DFT results

amorphous InGaZnO4 quenched at 270 K/ps, O atom (bonded to 1 In, 1 Ga and 2 Zn; 3.55 Å from the defect) at an O vacancy holding one H (charge +1; as H on metal; the missing O was bonded to 1 In, 1 Ga and 2 Zn; nearest metals Ga at 1.9 Å, Zn at 2.4 Å, Zn at 2.5 Å, In at 2.8 Å and Ga at 3.3 Å) by HSE06 on r2SCAN geometries (remark: such values missed their lab check; a learned potential made the glass) => NQCC C_Q for ¹⁷O -1.78 MHz